BiAsO4 in P21/c was studied in HSE06 hybrid DFT, where its calculated E_g^dir equals 4.95 eV and its calculated fundamental gap including spin–orbit effects equals 4.31 eV.

Within r2SCAN meta-GGA, CsPt4Si4 (110) in I4/m, No. 87 (slab: large) is found to have an E_ad of H using r²SCAN of -0.89 eV, a ΔE_CO* (r2SCAN) of -1.59 eV and a r²SCAN adsorption energy difference ΔE_H − ΔE_CO of 0.70 eV.

Within DFT-LDA, MnP-type WP in Pnma, No. 62 is found to have a G-modulus of 134 GPa and a modulus of elasticity in tension of 341 GPa.

Within r2SCAN meta-GGA, KSc2Hf4B10O2 in P-6m2, No. 187 is found to have a formation energy per atom of -1.36 eV per atom.

ordered CoGaSn0.5Ge0.5 (01-12) in R3m, No. 160 (non-spin-polarized) was studied in GGA-PBEsol, where its surface energy equals 1.10 J/m².

IrPt3Si2 (021) in Pmn21, No. 31 was studied in r2SCAN meta-GGA, where its surface energy equals 1.88 J/m².

Within r2SCAN meta-GGA, CuSc15O16(SeO3)8 in P1, No. 1 is found to have a G-modulus of 51 GPa and a modulus of elasticity in tension of 130 GPa.

CrTi2N3 (001) in I4/mmm, No. 139 was studied in r2SCAN meta-GGA, where its work function Φ equals 2.79 eV.

Y4NiTe3 in P2/c, No. 13 was studied in r2SCAN meta-GGA, where its magnetic moment equals 0.00 μB per atom.

Within HSE06 hybrid DFT, NdCuO3 in C2/m, No. 12 (remark: 4f levels left out) is found to have a calculated energy gap of 2.59 eV.

Within r2SCAN meta-GGA, Mg2RhSn in P63/mmc, No. 194 is found to have a ρ of 5.85 g/cm^3, a signed distance to the hull of all other phases (positive above) of -17 meV/atom, a crystal binding energy relative to isolated atoms of 3.51 eV per atom and a N(E_F) of 0.33 per eV per atom.

TiFe2Co2Ni in P4/nmm, No. 129 was studied in r2SCAN meta-GGA, where its incompressibility equals 180 GPa.

BeSnAs2 in Pna21 was studied in r2SCAN meta-GGA, where its effective static dielectric constant seen by a point charge equals 12.9.

Within r2SCAN meta-GGA, In2Zr6P3S6 in P63/m, No. 176 is found to have a magnetic moment of 0.00 μB per atom.

Within r2SCAN meta-GGA, Cu3Sb in P4/nmm, No. 129 is found to have a ρ of 7.78 g/cm^3, a signed distance to the hull of all other phases (positive above) of 84 meV/atom, a crystal binding energy relative to isolated atoms of 3.47 eV per atom and a N(E_F) of 0.29 per eV per atom.

Tb5Ag2Sb (001) in I4/mcm, No. 140 was studied in r2SCAN+rVV10, where its work function Φ equals 3.64 eV.